Calculated properties

compound & space group & functional & field gradient Vzz (Bi) [×10²¹ V/m²] & field gradient's asymmetry (Bi) & quadrupole coupling size (Bi) [MHz] & highest NQR line (Bi) [MHz] & field gradient Vzz (N) [×10²¹ V/m²] & field gradient's asymmetry (N) \\
\hline
orthorhombic BiNTi$_3$ & Cmcm, No. 63 & r²SCAN & 50.6 & 0.13 & 516 & 85.9 & -1.30 & 0.10 \\